Simulation summary

shorted Hf0.5Zr0.5O2-based FeCAP (Pca21 phase, (111) orientation) with Pt(111) electrodes, 6 cation planes thick, ordered alloy, fcc Pt strained to fit the film, abrupt single-domain model, polarization counted from cubic fluorite, with 1 O removed for each outermost cation at its top interface, polarized away from the top interface, at the interface that the polarization points away from | r2SCAN+rVV10 (remark: not checked against measurements) | areal density of contacts from the film's Hf to the electrode's Pt: 15.5 per nm² | shortest length of contacts from the film's Hf to the electrode's Pt: 2.55 Å | mean length of contacts from the film's Hf to the electrode's Pt: 2.87 Å | areal density of contacts from the film's Zr to the electrode's Pt: 17.7 per nm² | shortest length of contacts from the film's Zr to the electrode's Pt: 2.63 Å | mean length of contacts from the film's Zr to the electrode's Pt: 3.07 Å